Computed values

formula  space group  system  theory  result
NiAs-type nickel monoantimonide  -  -  DFT (r2SCAN)  modulus of rigidity 59 GPa; Young's modulus 153 GPa
C14 CeOs2  P63/mmc  (10-12) surface, slab: large  RPBE  RPBE-calculated nitrogen adsorption energy ΔE_N* -1.33 eV; RPBE-calculated oxygen adsorption energy ΔE_O* -1.61 eV; RPBE adsorption energy of N relative to that of O 0.28 eV
Cs2NiAs2  Cmcm  -  DFT (r2SCAN)  formation energy -0.5 eV per atom
Cd2Zn2Te3Se  C2  -  r2SCAN+rVV10  conduction-band density of states effective mass 0.11 mₑ; hole density-of-states effective mass 0.79 mₑ; minimum CB to CB+1 separation ΔE_min around the CBM 1.38 eV; effective electron mass m_n* in the direction of lowest mass 0.11 mₑ; electron effective mass in the heaviest direction 0.11 mₑ; energy separation between the CBM and the opposite-spin conduction band edge 0.00 eV
Ti3Nb2MoB4  P2/m  -  DFT (r2SCAN)  total magnetic moment per atom 0.0 μB per atom
monoclinic BDy5O13Si2  P2_1/m  -  the study of doping limits (r2SCAN, against HSE06's band edges)  p-type doping limit relative to the valence band maximum 1.64 eV; n-type doping limit (E_CBM − E_F) 1.90 eV
Ca2Ni12As7  P-6  -  DFT (r2SCAN)  total magnetic moment per atom 0.0 μB per atom
tetragonal AlAu2GaSe4  I-4  -  r2SCAN+rVV10  formation energy -0.4 eV per atom
orthorhombic BiLa4Pt2  Cmcm  -  DFT (r2SCAN)  elongation of the equilibrium crystal shape 1.02; flatness of the equilibrium crystal shape 1.013; area fraction of the dominant facet family in the Wulff shape 42 %; Wulff-shape surface energy Σγ_hkl A_hkl/ΣA_hkl 0.77 J m⁻²; nanoparticle formation energy (size 5 nm) -0.900 eV per atom; sphericity of the Wulff shape 0.92
hexagonal CGeTa2  P6_3/mmc  (10-10) facet, slab: large  RPBE  RPBE-calculated oxygen adsorption energy ΔE_O* -0.927 eV
YbVO3  Pnma  -  DFT (r2SCAN)  formation energy -3.2 eV per atom
monoclinic Be7Cd24O32Pb  Cm  -  hybrid DFT (HSE06)  computed E_gap 1.1 eV